AgF5Zn2 [Cmcm] | PET-MAD-S 1.6 (machine-learned potential) | ΘD (elastic): 276.1 K
Sr2Pd3AlSi4 [P-4m2], neutral Al interstitial, 30-atom cell, from the pure elements | r2SCAN (remark: doubtful: the cell, or its vacuum, may be too small for this result) | formation energy E_f: 1.57 eV
WAl5 [P6322], Sn substituting for Al (site 1 of 3), 1 in 30 | PBEsol | substitutional energy: 1.30 eV
Sn4GeSi3 [Amm2], Pb substituting for Ge, 1 in 4 | r2SCAN+rVV10 | substitutional energy: 0.80 eV
aluminium oxide [C2/c], (010) surface plane, thickness t = 5.7 Å | HSE06 | average nearest-neighbor distance ⟨dNN⟩: 1.749 Å | slab thickness between the outermost nuclei: 4.456 Å | minimum nearest-neighbour distance: 1.699 Å
AsRhTi [Pnma], manganese substitutional on titanium, 1 out of 8 | HSE06 (remark: doubtful: it includes the strain energy of another functional's geometry) | substitutional energy: 1.71 eV
CN3Ta4 [P-6m2], (11-20) surface plane, thickness t = 7.4 Å | r2SCAN+SOC | N(E) within ~0.2 eV of EF: 0.474 states/eV per atom
AlMnRh2 [Fm-3m], cobalt substitutional on manganese, 1 out of 8 | BEEF-vdW | N(E) within ~0.4 eV of EF: 0.637 states/eV per atom | spin polarization around the Fermi energy: 48.28 % | M_tot per cell: 31.88 Bohr magnetons | highest spin moment of any atom: 3.461 Bohr magnetons
ZrNi8 [I4/mmm] | r2SCAN | N(E) within ~0.4 eV of EF: 0.963 states/eV per atom | spin polarization around the Fermi energy: -62.88 % | highest spin moment of any atom: 0.507 Bohr magnetons
niobium gallium carbide [R-3m], (11-20) surface plane, thickness t = 9.4 Å | HSE06 | theoretical bandgap energy: 0.00 eV
Pd2S2Y7 [Imm2], (010) surface plane, thickness t = 14.9 Å | r2SCAN | theoretical bandgap energy: 0.00 eV
GePPd2Sr [I4mm], lithium substitutional on palladium, 1 out of 10 | PBEsol | substitutional energy: 0.06 eV
As3La2Pd4Te [P-4m2] | mBEEF (remark: doubtful: it includes the strain energy of another functional's geometry) | ΔHf: -1.02 eV/atom
AgSn [I4/m], (100) surface plane, thickness t = 10.6 Å | r2SCAN+D3(BJ) | N(E) within ~0.2 eV of EF: 0.434 states/eV per atom
CuGa4Y5 [P4/mmm], (110) surface plane, thickness t = 4.9 Å | PET-MAD-S 1.6 (machine-learned potential) | surface energy γ: 1.07 J/m2
Cu2GaHf2InPd2 [P-4m2], neutral hafnium-site vacancy (14-fold site), simulation box of 32 atoms | LDA | N(E) within ~0.4 eV of EF: 0.450 states/eV per atom
AlGa2Mg3 [Ibam], (010) surface plane, thickness t = 7.1 Å | r2SCAN | work function: 3.56 eV
AgDySb2 [P4/nmm] | r2SCAN | N(E) within ~0.2 eV of EF: 0.892 states/eV per atom | spin polarization around the Fermi energy: -65.18 % | highest spin moment of any atom: 4.799 Bohr magnetons
BiCuO2 [C2/m] | MACE-MPA-0 (machine-learned potential) | Hill shear modulus: 16.55 GPa | aggregate Young's modulus Y (VRH): 44.73 GPa | VRH Poisson's ratio: 0.351 | longitudinal wave speed cL in a polycrystal: 3.162 km/s | aggregate shear-wave velocity VS: 1.515 km/s | ΘD (elastic): 195.2 K
AgNCO [R-3], In substituting for Ag, 1 in 6 | LDA (remark: doubtful: it includes the strain energy of another functional's geometry) | substitutional energy: 0.13 eV
Mg4NbRh5 [P4/mmm] | r2SCAN | N(E) within ~0.2 eV of EF: 0.450 states/eV per atom
Ag5Zr3 [P4/mmm], (110) surface plane, thickness t = 9.4 Å | HSE06 | work function: 4.13 eV
KEuPdO3 [C2/m], (100) surface, 6.3 Å film | r2SCAN (remark: doubtful: the gap is so narrow that the bands may be crossed or inverted) | theoretical bandgap energy: 0.14 eV
MoTa8 [I4/mmm], (101) surface plane, thickness t = 12.3 Å | PET-MAD-S 1.6 (machine-learned potential) | surface energy γ: 2.93 J/m2
Y5Sb3 [P63/mcm], neutral Y vacancy (15-fold site), 32-atom cell | PBEsol | N(E) within ~0.4 eV of EF: 0.830 states/eV per atom
thorium nitride, (001) slab, around 13 angstroms thick, outermost thorium swapped out for titanium | HSE06 | work function: 3.36 eV
Bi2La3Te [Immm] | r2SCAN | lattice parameter along the a axis: 4.677 Å | length of lattice vector b: 6.604 Å | lattice parameter c: 14.01 Å
CPb2Sc4 [I4/mmm] | HSE06 | cell volume per atom: 21.5 Å³/atom
RhRu5Ta6 [C2/m] | vdW-DF3-opt1 | N(E) within ~0.4 eV of EF: 0.646 states/eV per atom
Ga5PdSc3 [P-62m] | PET-MAD-S 1.6 (machine-learned potential) | bulk modulus B: 94 GPa
Mn2NiRhSe8 [C2/m] | r2SCAN (remark: not the ground state; doubtful: it includes the strain energy of another functional's geometry) | ΔHf: -0.52 eV/atom
AgTi4Zn [P4/mmm] | r2SCAN | N(E) within ~0.4 eV of EF: 0.714 states/eV per atom | Hill shear modulus: 59.68 GPa | aggregate Young's modulus Y (VRH): 153.9 GPa | C11: 203.8 GPa | C12: 52.90 GPa | C13: 109.6 GPa